Computed values

BH₃* → BH₂* + H* on Mo(110) precovered with 10.7 O/nm², supercell area of 1.12 nm² by harmonic transition-state theory on RPBE//rev-vdW-DF2 (remark: the layer rearranges into a higher form than its reference, and a lower one may exist; the layer rearranges into a lower form than its reference; the layer has a lower arrangement that the search missed; the barrier may be far too high, as the path may not begin at the reactant's lowest pose; the barrier may be too low, as DFT didn't follow the whole path) -> 300 °C reverse rate constant per site at unit coverages, log10(k/s⁻¹) 1.9
reaction Ti(cyclo[CCHCHCHCH])Cl3* → TiCl3* + cyclo[CCHCHCHCH]* on Si-terminated C54-TiSi2(111) by harmonic transition-state theory on r2SCAN+rVV10//rev-vdW-DF2 (remark: the same calculation in rev-vdW-DF2 missed its lab check on barriers; the surface itself rearranges) -> 300 °C reverse rate constant per site at unit coverages, log10(k/s⁻¹) 6.3
the reaction Me-amd* + H2O2* → HMe-amd* + OOH* on Rh(111), HMe-amd: N,N'-dimethylacetamidine, Me-amd: N,N'-dimethylacetamidinate by harmonic transition-state theory on RPBE//rev-vdW-DF2 (remark: a bond is so stretched that an adsorbate may be little more than its pieces; further bonds break past the saddle) -> 300 °C reverse rate constant per site at unit coverages, log10(k/s⁻¹) 13.1
OSiO(a) → SiO(a) + O(a) on the Si-terminated (101̄2) face of TaSi₂ by harmonic transition-state theory on r2SCAN+rVV10//rev-vdW-DF2 (remark: the same calculation in rev-vdW-DF2 missed its lab check on barriers; the surface itself rearranges) -> 300 °C reverse rate constant per site at unit coverages, log10(k/s⁻¹) 5.7